First-principles data

TaSbNbAsO₁₀ [Amm2, orthorhombic] was studied in PBE0 (remark: doubtful: it includes the strain energy of another functional's geometry), where its mixing enthalpy with respect to Amm2 Ta₂NbAsO₁₀ and Amm2 Sb₂NbAsO₁₀ equals -1.676 meV atom⁻¹.